free-standing (011) slab of polar orthorhombic (Pca21) ZrO2 with 8 cation layers, polarization along c, per 38 Å² cell: 2 H2O on each side, 1 H⁺ removed from the positive side and added to the negative side by one-shot HSE06 on r2SCAN+rVV10 orbitals and geometries (remark: not checked against measurements; the bare film is only metastable) => change in total energy per cell when the adsorbate-free film takes up H2O (negative if stabilizing) -6.189 eV
a free-standing (100) film of 8 cation layers cut from tetragonal (P42/nmc) Hf0.5Zr0.5O2, indexed on a 3.6 × 3.6 × 5.2 Å cell, Hf and Zr in alternate planes, with 3 H2O taken up on each face per 37 Å² cell by PBEsol on r2SCAN+rVV10 geometries (remark: the same calculation in r2SCAN+rVV10 missed its lab check; the bare film is only metastable; it may have no barrier to the lower form; only metastable) => ΔE_ads per H2O vs. the bare slab (exothermic if negative) -1.431 eV
freestanding HfO2 membrane with (101) faces and 5 cation layers, derived from the tetragonal P42/nmc polymorph, both surfaces with 4 × (2 F in place of one O) per 45 Å² cell each, indexed to a 3.6 Å × 3.6 Å × 5.2 Å cell by one-shot HSE06 on r2SCAN+rVV10 orbitals and geometries (remark: not checked against measurements; the bare film is only metastable; it may have no barrier to the lower form; only metastable) => E_sub per substitution of 2 F for one O on the pristine slab, using HF and producing H2O (negative when energetically favoured) -1.440 eV, IE shift vs. bare film (from bulk Ev, avg. of both faces) 0.61 eV